Calculated properties

| Formula | Space group | System | Theory | Remark | Result |
|---|---|---|---|---|---|
| W₂NbTaSe₆S₂ | Pm | - | r2SCAN+rVV10 | doubtful: it includes the strain energy of another functional's geometry | formation energy -0.84 eV/atom |
| germanium phosphide (GeP) | C2/m | nanosheet, 3-layer slab | LDA | - | electron effective mass 0.35 m_e |
| ZnCdSeTe | R3m | (112̄0)-oriented surface, t_film = 12.7 Å | LDA | - | electron affinity 4.34 eV |
| cubic diamond (carbon) | - | (110)-oriented surface, 5.0 Å slab, dangling bonds saturated with H | HSE06@PBE | - | electron affinity 0.89 eV |